DFT results

RPBE//rev-vdW-DF2 run on CH3CH2O adsorbed on the (111) surface of Ir precovered with 2.5 Me-amd per nm², 1.61 nm² cell, Me-amd: N,N'-dimethylacetamidinate (remark: the same calculation in rev-vdW-DF2 missed its lab check on clean surfaces; the clean surface's cell may differ in width) finished: change in adsorption energy relative to the clean surface (positive = weaker binding) = 0.18 eV
optB88-vdW//rev-vdW-DF2 run on atomic H adsorbed on Ru(0001) precovered with 1.3 cod per nm², 1.59 nm² cell, cod: 1,5-cyclooctadiene (remark: the same calculation in rev-vdW-DF2 missed its lab check on clean surfaces; the clean surface's cell may differ in width) finished: change in adsorption energy relative to the clean surface (positive = weaker binding) = 0.00 eV
rev-vdW-DF2 run on OH/Rh(111) (methylcyclopentadienyl precoverage 1.9 nm⁻²), 1.57 nm² cell (remark: this method missed its lab check on clean surfaces; the clean surface's cell may differ in width) finished: change in adsorption energy relative to the clean surface (positive = weaker binding) = -0.01 eV
rev-vdW-DF2 run on BH2* on Mo(110) with C5H5 preadsorbed at 2.3 nm⁻², 1.75 nm² cell (remark: this method missed its lab check on clean surfaces; the clean surface's cell may differ in width) finished: change in adsorption energy relative to the clean surface (positive = weaker binding) = -0.06 eV